DFT results

SCAN+rVV10 predicts that trigonal ZrMoS₃Te (P3m1) (at 4 GPa) has a theoretical band gap of 0.00 eV.
HSE06+D3(BJ) predicts that rhombohedral ZrSe₂ (R3̄m) has a theoretical band gap of 0.91 eV. In experiments on ZrSe2 (phase not stated), the band gap is 1.2 eV (single crystal, 298 K, indirect, E perpendicular to c, optical transmission).
LDA predicts that chalcopyrite ZnSiN₂ (-1% biaxial strain in the (001) plane) has a theoretical band gap of 3.34 eV.
optB88-vdW gives tetragonal RhPt₂Sn (P4/mmm) a theoretical band gap of 0.00 eV.
vdW-DF-C09 predicts that monoclinic PdGeS₄ (P2/m) (at 8 GPa) has a theoretical band gap of 0.00 eV.
WC gives MgScNO (P4/mmm) (at 6 GPa) a theoretical band gap of 0.74 eV.
HSE06 gives hexagonal TiPdGe (P6̄2m) (+1% uniaxial strain along [11-20], other dimensions held) a theoretical band gap of 0.00 eV.
PBEsol+D3(BJ) gives trigonal GaAl₂PAs₂ (P3m1) (at 2 GPa) a theoretical band gap of 1.13 eV.